{"formula": "YCu₄In", "sg": "F4̄3m", "case": "relaxed using the r2SCAN functional", "xc": "r2SCAN + Boltzmann transport with a constant mean free path", "remark": "not checked against measurements; its Fermi surface is small, so slight doping could change this greatly", "transverse ordinary magnetoresistance Δρ/ρ0 (three-axis mean, B × mean free path = 100 T·nm) [%]": 5.1, "transverse ordinary magnetoresistance Δρ/ρ0 (three-axis mean, B × mean free path = 1000 T·nm) [%]": 280, "longitudinal orbital magnetoresistance Δρ/ρ at Bℓ = 100 T nm, averaged over three axes [%]": 0.26, "longitudinal orbital magnetoresistance Δρ/ρ at Bℓ = 1000 T nm, averaged over three axes [%]": 2.8}
{"formula": "L12 LiAu₃", "case": "relaxed using the r2SCAN functional", "xc": "PBEsol + Boltzmann transport with a constant mean free path", "remark": "not checked against measurements", "transverse ordinary magnetoresistance Δρ/ρ0 (three-axis mean, B × mean free path = 100 T·nm) [%]": 2.8, "transverse ordinary magnetoresistance Δρ/ρ0 (three-axis mean, B × mean free path = 1000 T·nm) [%]": 56, "longitudinal orbital magnetoresistance Δρ/ρ at Bℓ = 100 T nm, averaged over three axes [%]": 0.55, "longitudinal orbital magnetoresistance Δρ/ρ at Bℓ = 1000 T nm, averaged over three axes [%]": 13}
{"formula": "pyrite-type copper diselenide", "case": "relaxed using the r2SCAN functional", "xc": "r2SCAN + Boltzmann transport with a constant mean free path", "remark": "not checked against measurements", "transverse ordinary magnetoresistance Δρ/ρ0 (three-axis mean, B × mean free path = 100 T·nm) [%]": 0.81, "transverse ordinary magnetoresistance Δρ/ρ0 (three-axis mean, B × mean free path = 1000 T·nm) [%]": 25, "longitudinal orbital magnetoresistance Δρ/ρ at Bℓ = 100 T nm, averaged over three axes [%]": 0.36, "longitudinal orbital magnetoresistance Δρ/ρ at Bℓ = 1000 T nm, averaged over three axes [%]": 5.7}
{"formula": "YZn₅", "sg": "P6/mmm", "case": "relaxed using the r2SCAN functional", "xc": "r2SCAN + Boltzmann transport with a constant mean free path", "remark": "not checked against measurements", "transverse ordinary magnetoresistance Δρ/ρ0 (three-axis mean, B × mean free path = 100 T·nm) [%]": 2.3, "transverse ordinary magnetoresistance Δρ/ρ0 (three-axis mean, B × mean free path = 1000 T·nm) [%]": 48, "longitudinal orbital magnetoresistance Δρ/ρ at Bℓ = 100 T nm, averaged over three axes [%]": 1.1, "longitudinal orbital magnetoresistance Δρ/ρ at Bℓ = 1000 T nm, averaged over three axes [%]": 19}